crystal & symmetry & system & theory & remark & result \\
\hline
LiTlO2 & I4_1/amd, no. 141 & - & vdW-DF-cx & - & cell volume per atom 12.0 Å³/atom \\
olivine-type NaLuGeO4 & - & - & r2SCAN, of the electrons alone, at long wavelengths & - & index of refraction (n) 1.768; birefringence 0.042 \\
K4Li3Be3(BF4)F12 & P1, no. 1 & - & DFT (PBEsol) & - & cell volume per atom 15.3 Å³/atom \\
CaSnTe2 & Pm & - & HSE06 hybrid DFT & - & calculated direct band gap 0.56 eV \\
Ba(ClO2)(IO3) & Cm, no. 8 & no spin & r2SCAN meta-GGA & - & mass density 4.05 g cm⁻³; crystal binding energy relative to isolated atoms 3.34 eV per atom \\
YHg2Tl & P4/mmm, no. 123 & - & r2SCAN meta-GGA & - & formation energy -0.36 eV per atom \\
Hg2O & C2/c, no. 15 & - & rev-vdW-DF2 & - & mass density 11.71 g cm⁻³; E_compound − E_competing phases 30 meV per atom \\
TlAgZrTe3 & Cmc2_1, no. 36 & - & r2SCAN meta-GGA & without LO-TO splitting & highest-frequency Γ mode without LO–TO splitting 193 cm^-1 \\
CeThPoO6 & Cm, no. 8 & - & HSE06 hybrid DFT & - & calculated direct band gap 2.97 eV \\
ZrTeSe & P-3m1, no. 164 & - & r2SCAN+rVV10 & - & magnetization M 0.00 Bohr magnetons per atom \\
AcBiTe4 & P4/nmm, no. 129 & - & r2SCAN+rVV10 & - & cell volume per atom 33.1 Å³/atom \\
Pb2IBr2Cl & Pmc21 & - & r2SCAN with spin-orbit coupling & - & VB-edge spin splitting Δ_v from r2SCAN 2 meV; α_R (VBM, r2SCAN) 0.16 eV Å; single-axis spin fraction at the valence band edge in r²SCAN 100 %; overall uniaxial spin fraction at the valence band maximum in r²SCAN 100 %; r²SCAN spin-splitting energy ΔE at the CBM 37 meV \\
NaC2O2 & P2_1/c, no. 14 & - & r2SCAN+rVV10 & - & mass density 2.22 g cm⁻³; E_compound − E_competing phases 270 meV per atom; crystal binding energy relative to isolated atoms 5.54 eV per atom \\
Ca2PdPt & Fm-3m, no. 225 & - & DFT (PBEsol) & - & intrinsic resistivity at 300 K 9.5 μΩ cm \\
TaSeS & R3m, no. 160 & - & DFT (PBE) & - & formation energy -0.94 eV per atom \\
Cs2PdPb6 & P-62m, no. 189 & - & r2SCAN+rVV10 & - & cell volume per atom 38.2 Å³/atom \\